Computed values

Formula  Symmetry  Functional  Result
InFeNa₂O₄  Pmm2, No. 25  r2SCAN  cell volume per atom 14.4 Å3/atom
Au₆CaP₂  I4/mmm, No. 139  r²SCAN+rVV10  solar absorptivity of a planar surface 38 %; −Re(ε)/Im(ε) at a wavelength of 633 nm 0.22; R at 633 nm 54 %
SnPbLi₂S₄  I4̄2m, No. 121  r²SCAN+rVV10  cell volume per atom 21.9 Å3/atom
BiAg₂Ca₂As  P2₁/m, No. 11  r2SCAN  cell volume per atom 24.0 Å3/atom
CaN₂  Pa3̄, No. 205  r2SCAN  formation energy -0.55 eV/atom
KTi2N3  P-3m1  PBEsol, of the electrons alone, at long wavelengths  refractive index n 3.303; birefringence magnitude 1.241
RePCl  P2₁/c, No. 14  HSE06  calculated E_gap 1.42 eV
TlSbP₂Se₆  P2₁, No. 4  r²SCAN+rVV10  lowest optical phonon frequency ω_opt(Γ) 32 cm-1; highest zone-centre vibrational frequency including the LO shift 514 cm-1; mean wavenumber of the polar vibrational modes 55 cm-1
ilmenite-type ZnSiO₃  R3̄, No. 148  HSE06  calculated E_g^dir 6.18 eV
NbSbS₂  P6̄m2, No. 187  vdW-DF-cx  magnetic moment 0.00 μB per atom
Be₄LaLiC₄  P4/mmm, No. 123  r2SCAN  formation energy -0.11 eV/atom
MgB₂C₂  Pnnm, No. 58  r2SCAN  magnetic moment 0.00 μB per atom